Compound & Space group & Case & Functional & Result \\
\hline
monoclinic Sn$_2$SrBa$_2$As$_4$ & No. 12 & - & r²SCAN+rVV10 & reflectivity at 450 nm 39 %; reflectivity at 550 nm 38 %; reflectivity at 633 nm 38 %; reflectivity at 650 nm 38 % \\
TiNbP & Pnma & - & r2SCAN & σ$_{abs}$/V for a small spherical nanoparticle in water at λ = 400–700 nm 13 μm²/μm³; σ$_{abs}$/V for a small spherical nanoparticle in water at λ = 700–1350 nm 4.3 μm²/μm³ \\
Ba6Bi2AsN & P21/c & - & r2SCAN & bandgap (r2SCAN, SOC not included) 0.90 eV \\
orthorhombic In$_4$PtY & No. 63 & - & r2SCAN & ω$_p$ 4.08 eV; √⟨v_F²⟩ 8.07 ×10⁵ m/s; ρλ 25.0 ×10⁻¹⁶ Ω m²; minimum unscreened plasma frequency 3.09 eV; maximum Drude plasma frequency 5.02 eV; product of resistivity and electron mean free path along the most favourable axis 16.7 ×10⁻¹⁶ Ω m² \\
rhombohedral In$_2$Cu$_9$Hf & No. 166 & - & r2SCAN & imaginary dielectric function ε$_2$ (interband only) at 0.5 eV 142; imaginary dielectric function ε$_2$ (interband only) at 0.75 eV 68; imaginary dielectric function ε$_2$ (interband only) at 1 eV 60; imaginary dielectric function ε$_2$ (interband only) at 1.25 eV 40; imaginary dielectric function ε$_2$ (interband only) at 1.5 eV 27; imaginary dielectric function ε$_2$ (interband only) at 2 eV 17 \\
hexagonal Al$_3$RuY$_{10}$ & No. 194 & Ru-99 Mossbauer data & r2SCAN & isomeric shift of ruthenium referred to Ru metal 0.34 mm/s; ruthenium nuclear quadrupole coupling e²Qq 0.84 mm/s; ruthenium electric field gradient (V$_{zz}$) 10.9 ×10²¹ V/m²; EFG asymmetry parameter η at the Ru site 0.00 \\
tetragonal AlMnCu$_2$Se$_4$ & No. 82 & - & r2SCAN & average volume per atom 22.0 Å³ per atom \\
Ba6Mg7H26 & Immm & - & r2SCAN & C$_{11}$ 86.5 GPa; C$_{12}$ 14.7 GPa; C$_{13}$ 30.2 GPa; C$_{22}$ 79.1 GPa; C$_{23}$ 27.5 GPa; C$_{33}$ 50.5 GPa \\
monoclinic RuMnLaCaO$_6$ & No. 7 & - & r²SCAN+U & La quadrupolar coupling constant C$_Q$ (absolute value) 55.1 MHz; highest La NQR frequency 11.7 MHz; manganese electric field gradient (V$_{zz}$) -0.70 ×10²¹ V/m²; EFG asymmetry parameter η at the Mn site 0.14; Mn quadrupolar coupling constant C$_Q$ (absolute value) 5.58 MHz; highest Mn NQR frequency 1.67 MHz \\
monoclinic Ni$_2$Mg$_2$La & No. 12 & - & r2SCAN & shear modulus 24.8 GPa; Young's modulus E 65.4 GPa; Poisson ratio 0.32; density 4.97 g/cm3; bulk modulus of elasticity 59.6 GPa; Ranganathan–Ostoja-Starzewski anisotropy index 1.3 \\
cubic MnMo$_3$ & No. 223 & - & r2SCAN & Curie–Weiss θ -739 K \\
trigonal CuNa$_2$Rb$_3$F$_9$ & No. 164 & - & r2SCAN & sodium electric field gradient (V$_{zz}$) -0.29 ×10²¹ V/m²; EFG asymmetry parameter η at the Na site 0.00; Na quadrupolar coupling constant C$_Q$ (absolute value) 0.728 MHz; highest Na NQR frequency 0.364 MHz; copper electric field gradient (V$_{zz}$) -0.07 ×10²¹ V/m²; EFG asymmetry parameter η at the Cu site 0.00 \\
rhombohedral Ga$_4$Cu$_2$PdCa & No. 166 & - & r2SCAN & Ga 4p electron count per atom (filled states) 2.4; gallium 4p band centre (filled states only, Fermi level at zero) -3.39 eV \\
hexagonal PdRbH$_3$ & No. 194 & - & r2SCAN & unscreened intraband plasma energy 3.41 eV; unscreened plasma energy (minimum over polarisation directions) 0.60 eV; lowest plasmon energy ħω_pl 3.50 eV; width of the transparent window on the high-energy side of the plasmon 1.61 eV; negative of the ratio of the real to the imaginary part of the permittivity at 633 nm 0.43; percentage of solar radiation absorbed by an opaque slab 62 % \\
triclinic C$_{18}$H$_8$BrClF$_2$O$_3$ & No. 2 & - & r²SCAN+rVV10 & average QTAIM atomic volume of C 9.5 Å3; average QTAIM atomic volume of H 6.5 Å3; average QTAIM atomic volume of O 15.8 Å3; average QTAIM atomic volume of Br 36.6 Å3; average QTAIM atomic volume of Cl 27.7 Å3; average QTAIM atomic volume of F 16.3 Å3 \\
tetragonal AgRh$_3$Sr$_2$Sb$_4$ & No. 115 & - & r2SCAN & σ$_{abs}$/V for a small spherical nanoparticle in water at λ = 400–700 nm 29 μm²/μm³; σ$_{abs}$/V for a small spherical nanoparticle in water at λ = 700–1350 nm 7.7 μm²/μm³ \\
Tl2LaAcSe4 & P2/m & - & r²SCAN+rVV10 & Ac 6d electron count per atom (filled states) 1.8; Ac 5f electron count per atom (filled states) 0.5; occupied Ac 5f band center relative to the valence band maximum -2.74 eV; Se 4p electron count per atom (filled states) 4.6; occupied Se 4p band center relative to the valence band maximum -2.00 eV \\
Y3MgRhIr2In2 & Amm2 & - & r2SCAN & shear modulus 34.7 GPa; Young's modulus E 94.0 GPa; Poisson ratio 0.35; density 8.87 g/cm3; bulk modulus of elasticity 107 GPa; Ranganathan–Ostoja-Starzewski anisotropy index 0.66 \\
monoclinic V$_2$TiAg$_2$Te$_6$ & No. 12 & - & r²SCAN+rVV10 & size of the spin moment per titanium atom with spin-orbit interaction included 0.17 μ_B; size of the spin moment per vanadium atom with spin-orbit interaction included 2.10 μ_B; total spin magnetic moment with spin-orbit coupling 4.28 μB per formula unit \\
rhombohedral Zn$_{17}$ScY & No. 160 & - & r2SCAN & imaginary dielectric function ε$_2$ (interband only) at 0.5 eV 100; imaginary dielectric function ε$_2$ (interband only) at 0.75 eV 70; imaginary dielectric function ε$_2$ (interband only) at 1 eV 40; imaginary dielectric function ε$_2$ (interband only) at 1.25 eV 28; imaginary dielectric function ε$_2$ (interband only) at 1.5 eV 28; imaginary dielectric function ε$_2$ (interband only) at 2 eV 27 \\
Th4CSe3 & Cmmm & - & r2SCAN & E$_{form}$ -1.45 eV per atom \\
trigonal Ni$_2$YLaGe$_2$ & No. 164 & - & r2SCAN & nickel electric field gradient (V$_{zz}$) 3.10 ×10²¹ V/m²; EFG asymmetry parameter η at the Ni site 0.00; Ni quadrupolar coupling constant C$_Q$ (absolute value) 12.1 MHz; highest Ni NQR frequency 6.07 MHz; germanium electric field gradient (V$_{zz}$) 3.47 ×10²¹ V/m²; EFG asymmetry parameter η at the Ge site 0.00 \\
rhombohedral Co$_6$Fe & No. 166 & - & r2SCAN & magnetization M 2.05 μB per atom \\
orthorhombic In$_5$Sc & No. 65 & - & r2SCAN & width of the hyperbolic region 0.00 eV; mean ε2 over 800–2500 nm (interband only, no Drude term) 75 \\